DFT-PBE run on D024 HfPd3 (0001) surface [P6_3/mmc], 7.0 Å thick film finished: specific surface energy = 1.60 J/m²